r2SCAN+rVV10 gives (0001)-oriented wurtzite Al0.67Sc0.33N sandwiched between bottom Pt(111) and top Au(111) in short circuit (8 cation planes thick, ordered alloy with zigzag chains of the rarer cation, fcc Pt and fcc Au strained to fit the film, abrupt single-domain model, polarized toward the top interface, at the interface that the polarization points away from) (remark: not checked against measurements) a surface density of contacts between the film's Al and the electrode's Pt of 21.7 per nm², a length of the shortest contact between aluminum in the film and platinum in the electrode of 3.01 Å and a mean contact distance d(Al_film–Pt_electrode) of 3.04 Å.
DFT (r2SCAN) gives the recoil ejection of CuS from the surface of initially bare Cu(111), then modified (added S: 1.5 per nm²) (kick along the outward normal to the group CuS as a whole with ligands that it shared with its neighbours, which has 9 Cu-Cu and 2 S-Cu bonds to the surface and whose Cu lies 1.60 Å below the highest atom, 0.66 nm² cell at 0 K) (remark: this method missed its lab check on differences between elements' cohesive energies) an E_removal (neutral CuS to infinite separation, unrelaxed) of 6.23 eV.
RPBE on rescaled r2SCAN geometries predicts that a free-standing 0.48 nm diameter [001] nanowire of TiSi (space group Pnma) (6 atoms per repeat, as Ti3Si3, 300 K, current along the wire) (remark: not checked against measurements; partly reconstructed from the ideal cut; functionals differ widely on its moments; very sensitive to the Fermi level; another spin state competes) has a ballistic conductance Gb with EF shifted by +0.2 eV of 1.33 G₀.
rev-vdW-DF2 predicts that solid C6H14S2Te (SMILES CC(C)S[Te]SC(C)C) (molecular crystal, space group P-1, 2 formula units per primitive cell) (remark: this method missed its lab check on differences between like compounds) has a zero-point energy change on sublimation of -2.5 kJ/mol.
r2SCAN+rVV10 gives the band of the antisymmetric N-C stretch of CH3 bonded to N (mixed with the rock of CH3 bonded to N; one mode per cell) at the reacting site after the step Si-H* + Mo(NtBu)2(NMe2)2 → Si-Mo(NtBu)2(NMe2)* + HNMe2 on H–Si(100)(2×1) with one Si–H bond per dimer atom (1.2 nm² cell) (remark: the product may have lower forms) a harmonic frequency of 1173 cm⁻¹ and an ω_harm (D in place of H) of 1152 cm⁻¹.
ωB97M-V//ωB97X-D3(BJ) predicts that the gas-phase ligand exchange MoCl5 + Al(N(CH3)2)3 → Mo(N(CH3)2)Cl4 + Al(N(CH3)2)2Cl (remark: not checked against measurements) has a transition-state enthalpy (298 K, doublet, step 2 of 2) relative to infinitely separated reactants of -120.2 kJ/mol.
PBEsol on rescaled r2SCAN geometries predicts that an isolated 0.65 nm thick (111) slab of ScAl2 (space group Fd-3m) (5 atomic layers, both faces Al-terminated and cut 1.64 Å above the next Sc layer, 300 K, current along [10-1]) (remark: not checked against measurements; very sensitive to the Fermi level) has a width-normalized ballistic conductance at ΔEF = -0.2 eV of 5.54 G₀/nm, a width-normalized ballistic conductance at ΔEF = -0.1 eV of 6.02 G₀/nm, a width-normalized ballistic conductance at ΔEF = +0.1 eV of 2.82 G₀/nm and a width-normalized ballistic conductance at ΔEF = +0.2 eV of 2.73 G₀/nm.
DFT (r2SCAN) predicts that a free-standing 0.86 nm thick (010) film of PdSi (space group Pnma) (5 atomic layers) has a Fermi-level DOS per atom of 0.429 states/(eV atom).
HSE06-D3(BJ)//r2SCAN+rVV10 predicts that the etch step (*Ge)3GeH + I(g) → (*Ge)3Ge• + HI(g) (I• taking H) on Ge(111), with one H on each top Ge atom (1.25 nm² cell) (remark: not checked against measurements; its electronic state is in doubt; without the halogen atom's spin-orbit coupling) has a reactant adsorption energy (negative if bound) of -0.71 eV.
DFT (r2SCAN) predicts that an isolated 1.13 nm thick (100) slab of hafnium(III) nitride (HfN) (space group Fm-3m) (5 atomic layers, 300 K, current along [011]) (remark: not checked against measurements) has a G_ball/W of 13.8 G₀/nm, an area-specific ballistic conductance G_bal/A of 0.949 ×10¹⁵ S/m², a per-area ballistic conductance ratio (G/A)/(G/A)_bulk of 0.822 and a ratio of electrical conductivity to that of the bulk for a common constant relaxation time of 0.691.
binary-encounter-Bethe (BEB) theory on G0W0 levels//ωB97X-D3(BJ) gives gaseous TiCl(OH)2 (name: chlorodihydroxotitanium) (remark: not checked against measurements) an electron-impact ionization rate constant (Maxwellian EEDF, Te = 2 eV) of 2.7e-16 m³/s, an electron-impact ionization rate constant (Maxwellian EEDF, Te = 3 eV) of 2.3e-15 m³/s, an electron-impact ionization rate constant (Maxwellian EEDF, Te = 5 eV) of 1.5e-14 m³/s and an electron-impact ionization rate constant (Maxwellian EEDF, Te = 10 eV) of 7.8e-14 m³/s.
transition-state theory on r2SCAN+rVV10 predicts that a single Ir atom adsorbed on Ag(110) (remark: this method missed its lab check on barriers; the adatom is metastable, as it's lower once it enters or rearranges the surface; functionals disagree on its spin; the prefactor is assumed, and may be tenfold off) has a kex per path, adatom ↔ surface atom (T = 25 °C) of 6.5e+08 s⁻¹, a kex per path, adatom ↔ surface atom (T = 100 °C) of 3.6e+09 s⁻¹, a kex per path, adatom ↔ surface atom (T = 250 °C) of 2.6e+10 s⁻¹ and a kex per path, adatom ↔ surface atom (T = 400 °C) of 7.6e+10 s⁻¹.
r2SCAN+rVV10//rev-vdW-DF2 gives NiHCl surface species on a Ni2Al3(10-11) slab with aluminum termination (remark: the same calculation in rev-vdW-DF2 missed its lab check) a reaction energy for formation from Ni(s) and HCl(g) of -2.81 eV.
r2SCAN+rVV10 gives the band of the Ru-C stretch of CH2 bonded to C and Ru (mixed with the skeletal bend at C bonded to three C and Ru; the lower in wavenumber of 2 such; one mode per cell) at the reacting site after the step Ru(dmbd)(CO)3 → Ru(dmbd)(CO)2* + CO* (dmbd = 2,3-dimethylbutadiene) on bare Al(111) surface (1.1 nm² cell) (remark: the product may have lower forms) a bond length averaged over the stretching bonds of 2.268 Å, a longitudinal Cartesian force constant between the bonded atoms of 2.1 eV/Å² and a fraction of the band's vibrational character from the assigned motion of 28 %.
ωB97M-V//ωB97X-D3(BJ) predicts that the gas-phase dissociative ionization e⁻ + Ti(NMe2) → Ti + NMe2⁺ (rearranged) + 2 e⁻ (remark: not checked against measurements; a ground state's spin is unsure) has a thermodynamic energy threshold E_thr at 0 K of 8.44 eV.
HISS predicts that an O vacancy holding one H in amorphous Ga-Sn-Zn oxide (Ga:Sn:Zn = 1:2:4) (remark: a learned potential made the glass; not checked against measurements) has a standard deviation among sites of the energy per H to fill the vacancy from gaseous H2, empty vacancy at q = 0, filled vacancy at q = +1, Fermi level at the conduction band edge of 0.35 eV and a standard deviation among sites of the energy per H to fill the vacancy from gaseous H2, empty vacancy at q = +2, filled vacancy at q = +1, Fermi level at the conduction band edge of 0.42 eV.